Calculated properties

SiO2(0001) α-quartz surface bearing 9.7 geminal silanols/nm², reaction O-H* + Si2Cl6 → O-Si(SiCl3)Cl2* + HCl (first ligand exchange; SiCl3 = trichlorosilyl), 1.44 nm² cell; RPBE//r²SCAN+rVV10 (remark: r2SCAN+rVV10 missed its lab check on barriers; a higher saddle may lie on the way; the saddle covers only part of the step); activation barrier (from the adsorbed state) 1.49 eV; transition-state energy (relative to the separated reactants) 1.96 eV; reverse barrier (from the adsorbed products) 1.15 eV; overall barrier (largest rise from any state to a later one, desorption included) 1.96 eV
otherwise clean Ge(001)-(2×1) surface, reaction CH3* → CH2* + H* (decomposition of an adsorbed fragment; the group's H moves to a surface Ge atom that is three or more bonds from its site) at the two atoms of one dimer (Ge-CH3 and Ge-H), 2.56 nm² cell; rev-vdW-DF2//r²SCAN+rVV10 (remark: r2SCAN+rVV10 missed its lab check on barriers; a lower path may exist; may be too high, as neighbouring dimers tilt alike at a saddle); activation barrier 2.75 eV